Computed values

- tetragonal MgCuIn4 [I4/mcm, No. 140], Li replacing Mg (LiMg), substitution level 1/4: TM (remark: doubtful: it includes the strain energy of another functional's geometry) substitution energy -0.45 eV
- Sr2ZnGa4Ge3 [P-4m2], neutral Ge-on-Ga antisite (site 3 of 3), 30-atom cell: DFT-HSE06 DOS within ~0.4 eV of E_F 0.227 states/eV per atom